Calculations on a Mo atom (bonded to 6 C) of intact adsorbed Mo(CO)6 on HfO2 (amorphous, 6.7 surface F per nm²) (surface concentration Γ = 0.84 nm⁻²) with HSE06 ΔSCF on r²SCAN+rVV10 geometries (remark: not checked against measurements; one small patch, and a learned potential made the glass; the surface is metastable, as it has a lower form; less sure for a transition metal in a compound) yield a Mo 3d5/2 XPS binding-energy shift relative to Mo bonded to 6 C in gas-phase molybdenum hexacarbonyl of -0.02 eV. Calculations on a Mo atom (bonded to O and 4 Cl, and to O of the surface) of intact adsorbed MoOCl4 on (110) surface of molybdenum with a 2×1 superstructure of oxygen in threefold hollows at half-monolayer coverage (surface concentration Γ = 0.89 nm⁻²) with PBEsol ΔSCF on r²SCAN+rVV10 geometries (remark: not checked against measurements; partly dissociated, with a bond stretched by over 18%; at best metastable, as a reacted form is lower; about the mean of a spin-split line; less sure for a transition metal in a compound) yield a ΔBE(Mo 3d5/2) vs. Mo bonded to O and 4 Cl in MoOCl4(g) (adsorbate-free surface work function added) of -5.56 eV.